With optB88-vdW on rev-vdW-DF2 geometries, we obtain for an ordered monolayer of the carboxylic acid C12H24O2 (R-COOH → RCOO* + ½ H2, R = undecyl) on bare (110)-oriented NiAl surface (remark: not checked against measurements; a small difference, which magnifies errors) a reaction energy per added molecule (on going from 3.46 to 4.33 per nm², negative if favourable) of -3.4 eV.
With r²SCAN+rVV10 on rev-vdW-DF2 geometries, we obtain for an ordered monolayer of the carboxylic acid C12H24O2 (R-COOH → RCOO* + H*, R = undecyl, H* on a surface anion) on rutile SnO₂, clean (110) surface (remark: not checked against measurements; sensitive to the slab's thickness; a small difference, which magnifies errors) a reaction energy per added molecule (on going from 2.33 to 3.11 per nm², negative if favourable) of -2.5 eV.
With rev-vdW-DF2, we obtain for an ordered monolayer of the alcohol C12H26O (R-OH → RO* + ½ H2, R = dodecyl) on bare Pt(111) (remark: not checked against measurements; a small difference, which magnifies errors) a reaction energy per added molecule (on going from 3.75 to 4.28 per nm², negative if favourable) of 0.1 eV and a reaction energy per added molecule (on going from 4.28 to 5.00 per nm², negative if favourable) of -0.5 eV.
With optB88-vdW on rev-vdW-DF2 geometries, we obtain for an ordered monolayer of the phosphonic acid C6H7O3P (R-PO(OH)2 → RPO3H* + H*, R = phenyl, H* on a surface anion) on bare (101̄0)-oriented AlN surface (remark: not checked against measurements; a small difference, which magnifies errors; at one density or more, protons moved, so the layer isn't quite the equation's product; at one density or more, the molecules pull a cation off the surface, and may etch it) a reaction energy per added molecule (on going from 3.24 to 4.32 per nm², negative if favourable) of -3.7 eV.
With optB88-vdW on rev-vdW-DF2 geometries, we obtain for an ordered monolayer of the aminosilane C12H29NSi (O-H* + R-SiMe2(NMe2) → O-SiMe2R* + HNMe2, R = octyl) on hydroxylated α-phase Al₂O₃ (11̄02) bearing 4.1/nm² terminal OH and 4.1/nm² bridging OH (remark: not checked against measurements; a small difference, which magnifies errors) a reaction energy per added molecule (on going from 2.05 to 2.74 per nm², negative if favourable) of -1.0 eV.
With optB88-vdW on rev-vdW-DF2 geometries, we obtain for an ordered monolayer of the thiol C7H8S (R-SH → RS* + H*, R = benzyl, H* on a surface anion) on rutile TiO₂, clean (110) surface (remark: not checked against measurements; sensitive to the slab's thickness; a small difference, which magnifies errors; at one density or more, protons moved, so the layer isn't quite the equation's product) a reaction energy per added molecule (on going from 2.61 to 3.49 per nm², negative if favourable) of -1.9 eV.
Calculations on an ordered monolayer of the thiol C10H5F17S (R-SH → RS* + H*, R = 1H,1H,2H,2H-perfluorodecyl, H* on a surface anion) on bare monoclinic ZrO2(001) with r²SCAN+rVV10 on rev-vdW-DF2 geometries (remark: not checked against measurements; the surface may rebuild to a lower form; a small difference, which magnifies errors; at one density or more, includes a rearrangement of the surface) yield a reaction energy per added molecule (on going from 1.86 to 2.48 per nm², negative if favourable) of -2.6 eV and a reaction energy per added molecule (on going from 2.48 to 3.73 per nm², negative if favourable) of -2.2 eV.